Computed values

At the optB88-vdW//r²SCAN+rVV10 level, HfCl4 adsorbed on a full inhibitor layer of butyltrihydroxysilane (bound by Si(nBu)(OH)3 + OH* → SiC4H11O3* + H2O; 4.2 per nm²), less one molecule per cell, on amorphous HfO2 with 6.7 OH per 100 Å² of surface (1.19 nm² cell) (remark: not checked against measurements; one patch of a glass that a learned potential made; the reference layer relaxed to a lower form) shows an adsorption energy of the intact molecule, negative when bound of -1.63 eV. According to r²SCAN+rVV10, dimethylbis(methylcyclopentadienyl)hafnium adsorbed on a full inhibitor layer of butanethiol (bound by BuSH → C4H9S* + ½ H2; 6.1 per nm²) on W(110) (clean surface) (1.48 nm² cell) (remark: not checked against measurements) has an adsorption energy of the intact molecule, negative when bound of -0.51 eV.